Calculations on tetragonal NbAlBa2Se6 (space group P4/mmm, no. 123) with PBE yield a formation energy of -1.16 eV/atom. Calculations on post-perovskite RuCaO3 with LDA (remark: doubtful: it includes the strain energy of another functional's geometry) yield a formation energy of -2.30 eV/atom. Calculations on orthorhombic Hg2CdSe2Te (space group Imm2, no. 44) with PBE (remark: doubtful: it includes the strain energy of another functional's geometry) yield a formation energy of -0.32 eV/atom. Calculations on W7Mo (space group P-4m2) with r²SCAN yield a formation energy of 0.11 eV/atom. With revTPSS, we obtain for tetragonal ZrNbPb2O6 (space group P4/mmm, no. 123) (remark: doubtful: it includes the strain energy of another functional's geometry) a formation energy of -2.22 eV/atom. With PBEsol, we obtain for orthorhombic V4ZrHfCo4 (space group Cmmm, no. 65) a formation energy of 0.06 eV/atom. Calculations on rhombohedral Co4GeSi3 (space group R3, no. 146) with LDA (remark: doubtful: it includes the strain energy of another functional's geometry) yield a formation energy of -0.63 eV/atom. With rev-vdW-DF2, we obtain for CrNiCl6 (space group R3) (remark: not the ground state) a formation energy of -0.96 eV/atom. With optB86b-vdW, we obtain for orthorhombic PbNi4Ce (space group Cmmm, no. 65) (remark: doubtful: it includes the strain energy of another functional's geometry) a formation energy of -0.20 eV/atom. Calculations on orthorhombic Ge2CTe6 (space group C222, no. 21) with LDA (remark: doubtful: it includes the strain energy of another functional's geometry) yield a formation energy of 0.63 eV/atom. With rev-vdW-DF2, we obtain for trigonal ReNbS2Se2 (space group P3m1, no. 156) a formation energy of -0.67 eV/atom. With revPBE, we obtain for chalcopyrite InLiTe2 (space group I-42d, no. 122) a formation energy of -0.67 eV/atom.